First-principles data

Formula & Symmetry & Theory & Remark & Average volume per atom [Å3/atom] \\
\hline
BaSr$_{2}$Co$_{3}$O$_{6}$ & C2 & rigid-ion Morse (force field) & doubtful: it relaxed to a cell whose proportions differ from the given one's by over 8% & 16.1 \\